Computed values

| Formula | Space group | Theory | Result |
|---|---|---|---|
| Ca2Rh5Ga4 | Fmmm | r2SCAN meta-GGA | mean Bader atomic volume of calcium 14.4 Å³; mean Bader atomic volume of rhodium 22.0 Å³; mean Bader atomic volume of gallium 15.4 Å³ |
| potassium hydrogen carbonate | #14 | r²SCAN+rVV10 | n(K 3p) per atom summed over filled states 6.0; K 3p-band center vs. VBM (occupied states) -11.19 eV; n(H 1s) per atom summed over filled states 0.4; H 1s-band center vs. VBM (occupied states) -8.28 eV; n(C 2p) per atom summed over filled states 1.5; C 2p-band center vs. VBM (occupied states) -5.77 eV |
| SnGaAu4 | #36 | r2SCAN meta-GGA | color coordinate L* 91; CIELAB red-green coordinate a* -1; yellowness (b*) 3; chroma C* 3 |
| Pu3BiK3Se8 | #166 | r²SCAN+rVV10 | mean Bader atomic volume of potassium 21.9 Å³; mean Bader atomic volume of bismuth 24.2 Å³; mean Bader atomic volume of plutonium 21.1 Å³; mean Bader atomic volume of selenium 38.6 Å³ |
| PdCaO3 | #62 | r²SCAN+SOC | SOC-corrected r2SCAN band gap 0.56 eV |
| SnAuBa2 | #123 | r2SCAN meta-GGA | mean Bader effective charge QB of Ba 1.21 e; mean Bader effective charge QB of Au -1.15 e; mean Bader effective charge QB of Sn -1.26 e |
| Sr3LaMn2O8 | Amm2 | r²SCAN+U | elastic constant C44 73.9 GPa; elastic constant C55 73.0 GPa; elastic constant C66 80.6 GPa |
| InPt | #194 | r2SCAN meta-GGA | shortest Pt–In bond length 2.75 angstrom |
| Sn4In2NiSc2 | #65 | r2SCAN meta-GGA | calculated E_gap 0.00 eV |
| SnNiRb2Br6 | #225 | r²SCAN+U+rVV10 shifted to the HSE06 gap | α_direct at λ = 589 nm 0.00 per μm; ideal solar cell efficiency η (thickness L = 0.5 μm, direct absorption) 18.3 % |
| InY2LaC | #123 | r2SCAN meta-GGA | wavelength at the reflectance minimum 400 nm; R_min at the reflectivity dip 41 % |
| Au17Ba2 | #166 | r2SCAN meta-GGA | smallest gold–gold separation d_min 2.79 angstrom; shortest Ba–Au bond length 3.38 angstrom |
| Cr5B6 | Cmmm | r2SCAN meta-GGA | max. atomic-sphere spin moment ms 1.48 μ_B |
| GeSiAsP | #156 | r²SCAN+rVV10 | n(As 4p) per atom summed over filled states 3.4; As 4p-band center vs. VBM (occupied states) -3.54 eV; n(P 3p) per atom summed over filled states 3.6; P 3p-band center vs. VBM (occupied states) -4.21 eV |
| RuMg23La6 | #225 | r2SCAN meta-GGA | elastic shear modulus 23.3 GPa; Young modulus 58.3 GPa; Poisson's ratio (μ) 0.25; D_calc 3.16 g/cm^3; bulk modulus −V(∂P/∂V) 39.5 GPa; universal anisotropy index (5G_V/GR + KV/KR − 6) 0.47 |
| PtZnO3 | #148 | r2SCAN meta-GGA | modulus of the oxygen nuclear quadrupole coupling e²Qq/h 7.38 MHz; highest ν_NQR(O) 2.18 MHz |